First-principles data

Calculations on Al₂In₅Sb₇ (R3m) with MACE-MPA-0 (machine-learned potential) yield an arithmetic mean of the Voigt and Reuss shear moduli of 18.45 GPa, a Young's modulus E in the Hill approximation of 48.35 GPa, a single-crystal elastic constant C11 of 71.84 GPa, a single-crystal elastic constant C12 of 29.39 GPa, a single-crystal elastic constant C13 of 24.50 GPa and a single-crystal elastic constant C33 of 81.12 GPa.
Calculations on Co4GeSi3 (R3) with PET-OMat-S (machine-learned potential) yield an average volume per atom of 11 Å³ per atom.
With r²SCAN, we obtain for a 2D sheet of NiCl₂ (in-plane strain: -1.2%, biaxial) a total magnetic moment per atom of 0.7 μ_B/atom.
Calculations on BaNi2GeAs (Cm) with PET-OMat-S (machine-learned potential) yield an average volume per atom of 21 Å³ per atom.